Calculated properties

Zr6Sn2O (P4/mnc, no. 128), partner: MgO(001), face: (0 0 1) | a learned potential, on a structure that it relaxed and DFT didn't | Wad on MgO(001) (MLIP energies and relaxed geometry, no DFT relaxation): 2.01 J/m^2 | MLIP wetting ratio with MgO(001) (MLIP-relaxed structure, no DFT relaxation): 0.59